Calculated properties

compound  symmetry  method  remark  maximum zone-center phonon frequency (no LO-TO splitting) [cm⁻¹]
Co4PdCu  P-6  PET-OMat-S (machine-learned potential)  without LO-TO splitting  259
LaIr2SnSi  I4mm  PET-OMat-S (machine-learned potential)  without LO-TO splitting  356
NiCo3Ag3Cu  P-4m2  PET-OMat-S (machine-learned potential)  without LO-TO splitting  232
CuHf  Pm-3m  PET-OMat-S (machine-learned potential)  without LO-TO splitting  140
ordered SnTaTe0.25Se0.75  I4mm  rVV10  without LO-TO splitting  184
Pb2Si7C  R3m  PET-OMat-S (machine-learned potential)  without LO-TO splitting  713
MgScRhPt  F-43m  HSE06  without LO-TO splitting  303
HfVO4  C2/m  PET-OMat-S (machine-learned potential)  without LO-TO splitting  846